r2SCAN gives Mg3Zn13 (Amm2) a Zn 3d partial density of states at the Fermi level per eV per Zn atom of 0.008.
r2SCAN gives La8PdAg2 (C2/m) a La 5d partial density of states at the Fermi level per eV per La atom of 0.86, a La 4f partial density of states at the Fermi level per eV per La atom of 0.10, a Pd 4d partial density of states at the Fermi level per eV per Pd atom of 0.17 and an Ag 4d partial density of states at the Fermi level per eV per Ag atom of 0.043.
r2SCAN gives V<sub>2</sub>CuSb<sub>3</sub> (P-4m2) a V 3d partial density of states at the Fermi level per eV per V atom of 0.43, a Cu 3d partial density of states at the Fermi level per eV per Cu atom of 0.057, a Sb 5s partial density of states at the Fermi level per eV per Sb atom of 0.004 and a Sb 5p partial density of states at the Fermi level per eV per Sb atom of 0.11.
r2SCAN gives AgAuAl (Cmcm) an Ag 4d partial density of states at the Fermi level per eV per Ag atom of 0.043, an Au 5d partial density of states at the Fermi level per eV per Au atom of 0.072 and an Al 3p partial density of states at the Fermi level per eV per Al atom of 0.28.
r2SCAN gives LaY<sub>5</sub>Rh<sub>6</sub> (Immm) a La 5d partial density of states at the Fermi level per eV per La atom of 0.34, a La 4f partial density of states at the Fermi level per eV per La atom of 0.035, an Y 4d partial density of states at the Fermi level per eV per Y atom of 0.33 and a Rh 4d partial density of states at the Fermi level per eV per Rh atom of 0.51.
r2SCAN predicts that Zr<sub>2</sub>Ti<sub>5</sub>Ni<sub>2</sub>Al (P4/mbm) has a Zr 4d partial density of states at the Fermi level per eV per Zr atom of 1.01, a Ti 3d partial density of states at the Fermi level per eV per Ti atom of 0.92, a Ni 3d partial density of states at the Fermi level per eV per Ni atom of 0.27 and an Al 3p partial density of states at the Fermi level per eV per Al atom of 0.32.
r2SCAN+rVV10 predicts that Pt<sub>3</sub>AuBi<sub>8</sub> (R-3) has a Pt 5d partial density of states at the Fermi level per eV per Pt atom of 0.20, an Au 5d partial density of states at the Fermi level per eV per Au atom of 0.11, a Bi 6s partial density of states at the Fermi level per eV per Bi atom of 0.042 and a Bi 6p partial density of states at the Fermi level per eV per Bi atom of 0.34.
r2SCAN gives FeNi<sub>14</sub>Al (Amm2) a Fe 3d partial density of states at the Fermi level per eV per Fe atom of 0.70, a Ni 3d partial density of states at the Fermi level per eV per Ni atom of 1.03 and an Al 3p partial density of states at the Fermi level per eV per Al atom of 0.23.
r2SCAN predicts that CeMn2Ge2 (I4/mmm, no. 139) has a Ce 5d partial density of states at the Fermi level per eV per Ce atom of 0.34, a Ce 4f partial density of states at the Fermi level per eV per Ce atom of 1.05, a Mn 3d partial density of states at the Fermi level per eV per Mn atom of 0.22, a Ge 4s partial density of states at the Fermi level per eV per Ge atom of 0.011 and a Ge 4p partial density of states at the Fermi level per eV per Ge atom of 0.10.
r2SCAN predicts that SrAg4Bi (F-43m) has a Sr 4d partial density of states at the Fermi level per eV per Sr atom of 0.19, an Ag 4d partial density of states at the Fermi level per eV per Ag atom of 0.025, a Bi 6s partial density of states at the Fermi level per eV per Bi atom of 0.070 and a Bi 6p partial density of states at the Fermi level per eV per Bi atom of 0.52.
r2SCAN+rVV10 gives pentavanadium octasulfide (P312) a V 3d partial density of states at the Fermi level per eV per V atom of 0.46 and a S 3p partial density of states at the Fermi level per eV per S atom of 0.054.
r2SCAN predicts that YPd<sub>2</sub>Zn (P6<sub>3</sub>/mmc) has an Y 4d partial density of states at the Fermi level per eV per Y atom of 0.75, a Pd 4d partial density of states at the Fermi level per eV per Pd atom of 0.11 and a Zn 3d partial density of states at the Fermi level per eV per Zn atom of 0.009.
r2SCAN gives TaNi<sub>5</sub>Cu<sub>2</sub> (I4/mmm) a Ta 5d partial density of states at the Fermi level per eV per Ta atom of 0.43, a Ni 3d partial density of states at the Fermi level per eV per Ni atom of 0.45 and a Cu 3d partial density of states at the Fermi level per eV per Cu atom of 0.20.
r2SCAN gives Ca<sub>4</sub>CuIn<sub>12</sub> (Im-3m) a Ca 3d partial density of states at the Fermi level per eV per Ca atom of 0.44, a Cu 3d partial density of states at the Fermi level per eV per Cu atom of 0.068, an In 5s partial density of states at the Fermi level per eV per In atom of 0.086 and an In 5p partial density of states at the Fermi level per eV per In atom of 0.36.
r2SCAN gives Sr<sub>2</sub>Al<sub>2</sub>Si<sub>3</sub> (C2/m) a Sr 4d partial density of states at the Fermi level per eV per Sr atom of 0.23, an Al 3p partial density of states at the Fermi level per eV per Al atom of 0.093 and a Si 3p partial density of states at the Fermi level per eV per Si atom of 0.56.
r2SCAN gives Sr<sub>2</sub>CuGa (P2<sub>1</sub>/m) a Sr 4d partial density of states at the Fermi level per eV per Sr atom of 0.44, a Cu 3d partial density of states at the Fermi level per eV per Cu atom of 0.077, a Ga 4s partial density of states at the Fermi level per eV per Ga atom of 0.016 and a Ga 4p partial density of states at the Fermi level per eV per Ga atom of 0.74.
r2SCAN predicts that ScMg<sub>6</sub>Ag (P-6m2) has a Sc 3d partial density of states at the Fermi level per eV per Sc atom of 1.52 and an Ag 4d partial density of states at the Fermi level per eV per Ag atom of 0.042.
r2SCAN predicts that La<sub>8</sub>Au<sub>2</sub>Al (Imm2) has a La 5d partial density of states at the Fermi level per eV per La atom of 0.98, a La 4f partial density of states at the Fermi level per eV per La atom of 0.12, an Au 5d partial density of states at the Fermi level per eV per Au atom of 0.085 and an Al 3p partial density of states at the Fermi level per eV per Al atom of 0.37.
r2SCAN predicts that SrCoNiAs<sub>2</sub> (I-4m2) has a Sr 4d partial density of states at the Fermi level per eV per Sr atom of 0.34, a Co 3d partial density of states at the Fermi level per eV per Co atom of 0.71, a Ni 3d partial density of states at the Fermi level per eV per Ni atom of 0.49, an As 4s partial density of states at the Fermi level per eV per As atom of 0.032 and an As 4p partial density of states at the Fermi level per eV per As atom of 0.40.
r2SCAN gives Ba2PdAg (P4/mmm) a Ba 5d partial density of states at the Fermi level per eV per Ba atom of 0.74, a Pd 4d partial density of states at the Fermi level per eV per Pd atom of 0.089 and an Ag 4d partial density of states at the Fermi level per eV per Ag atom of 0.018.
r2SCAN predicts that Zr6Ru5Zn (Immm) has a Zr 4d partial density of states at the Fermi level per eV per Zr atom of 0.34, a Ru 4d partial density of states at the Fermi level per eV per Ru atom of 0.24 and a Zn 3d partial density of states at the Fermi level per eV per Zn atom of 0.012.
r2SCAN gives tantalum phosphide (P-6m2) a Ta 5d partial density of states at the Fermi level per eV per Ta atom of 0.26 and a P 3p partial density of states at the Fermi level per eV per P atom of 0.014.
r2SCAN+U gives Rb<sub>3</sub>SrCe<sub>2</sub>O<sub>6</sub> (C2/m) a Sr 4d partial density of states at the Fermi level per eV per Sr atom of 0.016, a Ce 5d partial density of states at the Fermi level per eV per Ce atom of 0.006, a Ce 4f partial density of states at the Fermi level per eV per Ce atom of 4.31 and an O 2p partial density of states at the Fermi level per eV per O atom of 0.007.
r2SCAN gives V<sub>4</sub>C<sub>2</sub>P (Cmcm) a V 3d partial density of states at the Fermi level per eV per V atom of 0.98, a C 2p partial density of states at the Fermi level per eV per C atom of 0.079 and a P 3p partial density of states at the Fermi level per eV per P atom of 0.086.